Compound	Space group	Case	Functional	Remark	Result
HfO2 on In2O3 (both amorphous)	-	O atom (bonded to 4 In at 2.07 to 2.23 Å; 6.7 Å into the amorphous In2O3 from the interface) in a stack	HSE	one small model of the interface	oxygen partial atomic charge (IAO scheme, ground state) -0.81 e
a regular Hf-O bond near the interface of amorphous HfO2 on monolayer WSe2	-	2.4 Å into the amorphous HfO2 from interface 1, total charge 0, reaction: Hf-O + H2O → Hf-OH + H-O	r2SCAN+rVV10 + harmonic transition-state theory	one path at one site in one model; only H's modes are counted, with one too many at the saddle; no tunnelling; not checked against measurements	forward H/D kinetic isotope effect at 125 °C 2.0; forward H/D kinetic isotope effect at 400 °C 1.5
a free-standing (101) film of 2 cation layers cut from tetragonal (P42/nmc) HfO2	-	indexed on a 3.6 × 3.6 × 5.2 Å cell, in-plane lattice relaxed, with areas as cut, bare	r2SCAN+rVV10	not checked against measurements; the film left that phase as it relaxed, and what it became depends on the search	lower principal in-plane strain from the bulk's lattice (positive if tensile) -6.68 %; higher principal in-plane strain from the bulk's lattice (positive if tensile) -5.30 %; energy gained by relaxing the in-plane lattice 281.7 meV per cation
formation of [AlCl2]⁻ together with rearranged [SiH3O]⁺ by electron impact on AlCl2(OSiH3)(g)	-	-	B2GP-PLYP-D3(BJ)//ωB97X-D3(BJ)	not checked against measurements	thermochemical reaction threshold ΔE(0 K) 9.61 eV
gas-phase reaction Si(CH3)3(NHSi(CH3)3) + SiH3OH → Si(CH3)3(OSiH3) + Si(CH3)3(NH2)	-	second reactant: a molecular model of a lone silanol, in its smallest model; surface modeled: silica	transition-state theory with Eckart tunneling on ωB97M-V//ωB97X-D3(BJ)	not checked against measurements	base-10 logarithm of the limiting high-pressure rate constant k∞ in cm³ molecule⁻¹ s⁻¹ at 100 °C -26.4; base-10 logarithm of the limiting high-pressure rate constant k∞ in cm³ molecule⁻¹ s⁻¹ at 200 °C -24.2; base-10 logarithm of the limiting high-pressure rate constant k∞ in cm³ molecule⁻¹ s⁻¹ at 300 °C -22.7; base-10 logarithm of the limiting high-pressure rate constant k∞ in cm³ molecule⁻¹ s⁻¹ at 400 °C -21.6
thermal ALD, film: Al3Sc, starting surface: Al3Sc(111), mixed Al/Sc termination, pulse sequence: ScI3, Al(C2H5)3	-	doses: 10 Pa for 2 s then 100 Pa for 10 s, with 5 s purges	a mean-field microkinetic model on optB88-vdW//rev-vdW-DF2 (worse than guessing on published processes)	this model missed its lab check; the cycles deposit an excess of the co-reactant's metal, off the film's composition, with solid C favoured	net GPC (Al, 200 °C) 1400 atoms/nm²; net GPC (Sc, 200 °C) 0.65 atoms/nm²
Mo2N	I41/amd	randomly placed N vacancies, 3.1 per 100 lattice sites, or 9% of the N sites	GGA-PBEsol	the perfect host distorts too; even the perfect host changes shape in PBEsol, so it may not keep this structure	g(EF), electronic density of states per atom at the Fermi level 0.57 states/(eV atom)
fragmentation Ta(CH3)3Cl(a) → Ta(CH3)2Cl(a) + CH3(a) on (10-11)-oriented ε-TaN with nitrogen termination	-	-	RPBE//rev-vdW-DF2	-	activation energy from the adsorbed reactant 0.69 eV
gaseous SiBr3I⁻	-	doublet, anion of: tribromoiodosilane	ωB97X-D3(BJ)	-	smallest silicon–bromine internuclear separation (central atom to ligand) 2.275 angstrom; center-to-ligand d_max(Si–Br) 2.382 angstrom; d(Si–I) 2.695 angstrom; smallest Br–Si–Br bond angle 100 degrees; largest Br–Si–Br bond angle 103 degrees; Br-Si-I bond angle (min.) 100 degrees
additional tungsten atom in the amorphous TaC matrix	-	seeded in the largest open-volume sites and relaxed, site-averaged	r²SCAN	a learned potential made the glass	W Bader charge at the local minimum 0.95 e; atomic volume of W at its relaxed site from Bader analysis 14.5 Å3; μ(W) at the equilibrium site 0.0 μB; minimum interatomic distance to W at its resting site 2.08 angstrom
first transition state in the aqueous cleavage of the Si-O bond of Si(OH)2F-OSiH3 (a cluster model of SiO2) by water (helped by F⁻)	-	3 further explicit waters, etchant at 1 mol/L, associative path; at this point: Si-O forms	ωB97M-V/SMD//B3LYP-D4	-	WBI of the Si–O bond to the leaving group 0.68; IAO atomic charge at the Si centre 1.94 e; IAO atomic charge on the departing O atom -1.03 e; Wiberg bond order (WBO) of the forming silicon–oxygen bond 0.23
clean TiN(100) surface	-	Si atom (in H9NSi3; bonded to 4 H and N, and to N of the surface) of reacted trisilylamine (rearranged), surface coverage 0.86 nm⁻²	r2SCAN on r2SCAN+rVV10 geometries	other products may be lower	atoms-in-molecules (AIM) charge on Si in the ground state 2.81 e; Si Bader charge (core-hole state, incl. hole charge) 1.97 e; core-hole-induced increase in the adsorbate's Bader electron count (overestimates CT) 0.71
α-quartz SiO2	-	substitutional N impurity at the O site adjacent to a substitutional Ge impurity at the Si site, charge +1, spin 1, about C1 symmetry, nucleus: O with 2 Si at 1.58 to 1.63 Å, 2.65 Å from the atom with the most spin	DD-PBE0 on HSE06 geometries	-	a_iso(¹⁷O) -3.93 MHz; axial component of the ¹⁷O hyperfine tensor, (A∥ − A_iso)/2 -2.11 MHz; oxygen-17 quadrupole coupling constant (QCC) -5.12 MHz; N↑ − N↓ in the atom's Voronoi cell 0.022 electrons
4H-SiC	-	interstitial O adjacent to interstitial O, polytype 4H, defect charge +1, total spin 1/2, point group close to Cs	HSE	this charge is never the stable one	total spin-up minus spin-down population of the C atoms 0.85 electrons; total spin-up minus spin-down population of the O atoms 0.07 electrons; total spin-up minus spin-down population of the Si atoms 0.08 electrons
dissociative electron capture by gaseous SiFBrI2 to give SiFI2⁻ and atomic bromine	-	-	B2GP-PLYP-D3(BJ)//ωB97X-D3(BJ)	not checked against measurements	thermochemical reaction threshold ΔE(0 K) 0.72 eV
amorphous In-Ga oxide (In:Ga = 2:1)	-	Ga atom (bonded to 4 O at 1.81 to 1.91 Å) (the higher in coupling of 2 such), defect-free, quenched sample 1	HSE06 on r2SCAN geometries	such values missed their lab check; a learned potential made the glass	⁷¹Ga quadrupolar coupling constant C_Q 20.6 MHz
H at the (21-31) twin boundary in hcp Ru	-	1.07 solute atoms per nm²	RPBE	the same calculation in r2SCAN missed its lab check	ΔE_seg of the lowest-energy segregation site vs. the most stable bulk Ru site (negative = favourable) -0.37 eV
alpha-Al2O3	-	substitutional N impurity at the O site, 1E20 defects/cm3 of charge +5, N shifted off its lattice site (interstitial-like, adjacent vacancy), no phonon scattering by carriers, direction-averaged	HSE06 (partly with r2SCAN force constants) + T-matrix and Boltzmann transport	the same calculation in r2SCAN missed its lab check on dopants that give free carriers; the defect's scattering is probably a little low	drop in κ_lat at room temperature 35 %; increase in inverse thermal conductivity at room temperature 14 m K/kW
the gas-phase dissociation HfF4 → HfF3 + F	-	-	r2SCAN-D4//ωB97X-D3(BJ)	not checked against measurements	BDE(0 K) 6.90 eV
the reaction Mo(C2H5)I3* + H* → MoI3* + C2H6* on Mo(110)	-	-	rev-vdW-DF2	this method missed its lab check; further bonds break past the saddle	reaction barrier referenced to the separately adsorbed reactants 0.86 eV
aqueous [VOF2(OH)(H2O)]⁻	-	distorted trigonal bipyramidal, doublet	ωB97M-V/SMD//B3LYP-D4 with no outer waters	-	net spin population (α − β) on V 1.06
clean Si(001)-2×1 with a single Ge atom at the nearest non-bonded equivalent surface site	-	reaction AsH3(g) → AsH2* + H* (dissociative adsorption) at the two atoms of one dimer (bare Si and bare Si), periodic surface cell, 2.36 nm²	transition-state theory on HSE06-D3(BJ)//r2SCAN+rVV10	r2SCAN+rVV10 missed its lab check on barriers	decadic logarithm of the rate per available site in 1/s, from the gas phase over the barrier, at 1 Torr and 1000 °C 4.5; log10 of the rate coefficient in s⁻¹ for crossing the barrier out of the adsorbed state at 400 °C 8.3; log10 of the rate coefficient in s⁻¹ for crossing the barrier out of the adsorbed state at 600 °C 9.3; log10 of the rate coefficient in s⁻¹ for crossing the barrier out of the adsorbed state at 800 °C 9.9; log10 of the rate coefficient in s⁻¹ for crossing the barrier out of the adsorbed state at 1000 °C 10.4
one extra Mo atom in phosphosilicate glass whose P:Si atomic ratio is 1:8	-	charge state +1, averaged over cells	r²SCAN	the glass is a bond-switching model; an electronic state is unsure	Bader charge of Mo at the migration saddle point 1.26 e; N↑ − N↓ at the saddle point of migration 3.7 μB; dNN(Mo) at the migration transition state 1.95 angstrom; network deformation energy of the glass in the activated state of the diffusion hop 4.66 eV
lutetium-doped Hf0.5Zr0.5O2 in the polar Pca2_1 phase, Lu on 6.25% of cation sites with compensating V_O on 1.56% of O sites	-	fully relaxed Hf15Zr15Lu2O63 supercell, one special quasi-random structure	r2SCAN+rVV10	not checked against measurements	orientationally averaged ε∞ 4.83
tetragonal LuPt2Si2	I4/mmm	-	HSE	not checked against measurements; the lattice has imaginary phonons at 295 K in one or more functionals	spin-summed Fermi surface area 27.0 Å⁻²; mean Fermi velocity vF 6.90 ×10⁵ m/s; g(EF), electronic density of states per atom at the Fermi level 0.458 states/(eV atom)
(10-10)-oriented AlN whose outermost Al atoms each carry one NH2 and whose outermost N atoms each carry one H	-	surface N atom (bonded to 2 H and Al, and to Hf of the adsorbate; donating an H bond to N; 0.1 Å above the adsorbate-free surface's top heavy atom) beside the adsorbed product of the step N-H* + Hf(NEtMe)4 → N-Hf(NEtMe)3* + HNEtMe, surface coverage 1.08 nm⁻²	HSE06 ΔSCF on r2SCAN+rVV10 geometries	its lab check passed, but had no case like this; the product may have lower forms	nitrogen 1s ionisation energy referred to the adsorbate-free surface's vacuum level after calibration against a single measured line 402.28 eV; N 1s chemical shift referenced to the substrate's own N 1s line 1.34 eV
clean Cu(111) surface	-	reaction [CO2]H* + RuO4 → [CO2]ORuO2(OH)* at a full inhibitor layer of HCOOH (bound by HCOOH → CHO2* + ½ H2; 6.7 per nm²), 1.48 nm² supercell, gas pressure 10 Pa	transition-state theory on r2SCAN+rVV10	not checked against measurements; with estimated vibrations	Arrhenius Ea of the reaction from the adsorbed state at 250 °C 1.23 eV; log10 of the pre-exponential factor for the reaction from the adsorbed state in s⁻¹ at 250 °C 13.2; decadic logarithm of the rate coefficient in s⁻¹ for reaction out of the adsorbed state at 250 °C 1.3; log10 of the reverse rate constant in s⁻¹ at 250 °C -2.2; log10 of the reactive sticking coefficient at 250 °C -0.6
amorphous In-Ga-Zn oxide (In:Ga:Zn = 1:3:6)	-	O atom (neighbours Zn at 1.90 Å (which has 3 O), Zn at 1.96 Å (4 O), Zn at 1.97 Å (4 O), Zn at 2.00 Å (4 O); 2.68 Å from the defect) at an O vacancy (charge +2; the missing O was bonded to 1 In and 2 Zn; nearest metals In at 2.1 Å, Zn at 2.3 Å, Zn at 3.0 Å, Ga at 3.3 Å and Zn at 3.4 Å)	r2SCAN with a full core hole	such values missed their lab check; a learned potential made the glass	O K-edge NEXAFS onset shift referenced to the same atom without the defect -0.17 eV; O K-edge XAS centroid shift vs. the same atom in the defect-free structure -0.17 eV
low-density non-crystalline InGaZnO4 (mass density 4.75 g/cm³)	-	O atom (bonded to 2 In and 1 Zn; 2.17 Å from the defect) at an O vacancy (charge +2; the missing O was bonded to 3 In and 1 Ga; nearest metals In at 2.0 Å, Ga at 2.2 Å, In at 2.4 Å, In at 2.8 Å and Zn at 3.5 Å)	r²SCAN	such values missed their lab check; a learned potential made the glass	¹⁷O C_Q 4.70 MHz; η (EFG) 0.37
trigonal Ni2Al3(0001)	P-3m1	outer planes as cut: Ni/Al/Ni/Al at depths of 0.0/0.7/1.4/2.4 Å, axes: 4.0 × 4.0 × 4.9 Å	RPBE//rev-vdW-DF2	not checked against measurements	work function φ 4.46 eV
In-Ga-Zn oxide (amorphous, 10:1:1 metal atomic ratio)	-	Zn atom (neighbours O at 1.91, 1.93, 2.00 and 2.06 Å; nearest metal In at 2.84 Å), pristine, quenched model 3	LAK ΔSCF on r2SCAN geometries	not checked against measurements; a learned potential made the glass	Zn 2p core-level binding energy shift relative to the Zn average in the defect-free film 0.44 eV
gaseous SiH3(SiMe3)⁺	-	doublet, cation of: (trimethylsilyl)silane	ωB97X-D3(BJ)	-	zero-point energy 3.665 eV